DFT results

| formula | symmetry | system | method | magnetic moment [μB/atom] |
|---|---|---|---|---|
| Zn2Ag2Eu | I4/mmm | on the lattice of CaAg2Zn2 | PBEsol+U | 1.45 |